{"formula": "AlCoLi2F7", "sg": "Imma, orthorhombic", "xc": "PBE+U", "net moment [μB/atom]": 0.27}